DFT results

[PBE] WO₃ (#63), Mo replacing W, 1 out of 8 (remark: doubtful: the cells may differ in a second way, such as a distortion that only some of them made, so their differences needn't come from the stated change): substitutional energy = 0.9 eV